First-principles data

Formula; Symmetry; Case; Method; Remark; Result
Rh3PtAl4; P4/mmm, no. 123; (110) surface, film thickness 4.1 Å; DFT (r2SCAN); -; specific surface energy 1.96 J m⁻²
Ba2YS3; -; (010) surface slab, about 13 Å thick, orientation given in the ordered crystal's axes, with selenium in place of the outermost sulfur; DFT (PBEsol); -; "average distance from each atom to its closest neighbor 2.818 Å; distance between the outermost atomic planes 11.12 Å; distance from a substituted site to the nearest host atom in the film 2.739 Å"
HfTi3As2P2; P3m1, no. 156; (11-20) surface, film thickness 3.6 Å; DFT (PBEsol); -; workfunction 4.77 eV
Co8In; I4/mmm, no. 139; (001) surface, film thickness 3.6 Å; DFT (r2SCAN); -; total magnetic moment per atom 1.67 Bohr magnetons per atom
Sc2HfIn3; P4/mmm, no. 123; neutral Sc vacancy defect (Vac_Sc), 24-atom supercell, elemental reference states; r²SCAN+SOC; doubtful: it includes the strain energy of another functional's geometry; ΔEf 1.25 eV
Pt13Ag3; P-6m2, no. 187; Ir dopant on a Pt site (Ir_Pt) (next to 2 Ag and 10 Pt), 1/26 substitution; PET-OMat-S (machine-learned potential); -; energy of substitution 0.50 eV
Li2SrSnSe4; I-42m; (100) surface, 10.5 Å film; r²SCAN+SOC; -; IP 6.42 eV
Hf2CrRh; P4/mmm, no. 123; (110) surface, film thickness 9.0 Å; DFT (PBEsol); -; specific surface energy 2.22 J m⁻²